Computed values

Hf6Zr3N (Cmc21) by r2SCAN+rVV10 (remark: 33% if the elements aren't told apart) -> largest {hkl} Wulff area fraction 22 %
ordered Hf0.5Zr0.5C (#123) by r2SCAN+rVV10 (remark: 100% if the elements aren't told apart) -> largest {hkl} Wulff area fraction 67 %
La8Ge5S (#82) by r²SCAN (remark: 42% if the elements aren't told apart) -> largest {hkl} Wulff area fraction 19 %
TiW7 (#123) by r2SCAN+rVV10 (remark: 53% if the elements aren't told apart) -> largest {hkl} Wulff area fraction 34 %
Li6AuSn (#166) by r2SCAN+rVV10 (remark: 68% if the elements aren't told apart) -> largest {hkl} Wulff area fraction 55 %
orthorhombic YNiO3 perovskite by r²SCAN -> largest {hkl} Wulff area fraction 39 %
V12IrGe3 (Pmmm) by r²SCAN (remark: 51% if the elements aren't told apart) -> largest {hkl} Wulff area fraction 18 %
Zr4CN3 (Cmmm) by r²SCAN (remark: 99% if the elements aren't told apart) -> largest {hkl} Wulff area fraction 65 %
TiCu3Al (#63) by r²SCAN (remark: 39% if the elements aren't told apart) -> largest {hkl} Wulff area fraction 23 %
TaNb4C5 (Immm) by r²SCAN (remark: 100% if the elements aren't told apart) -> largest {hkl} Wulff area fraction 66 %
V2Pt3 (#71) by r²SCAN (remark: 66% if the elements aren't told apart) -> largest {hkl} Wulff area fraction 35 %
YZr2N3 (#12) by r²SCAN (remark: 100% if the elements aren't told apart) -> largest {hkl} Wulff area fraction 67 %